crystal  symmetry  theory  formation energy [eV/atom]
Y₃Ni  Pnma  r2SCAN  -0.21
Sr7Mn4O15  P21/c  r2SCAN  -2.75
half-Heusler LiInSn  -  r2SCAN  -0.27
Rb2LiAlH6  P-3m1  r2SCANh  -0.37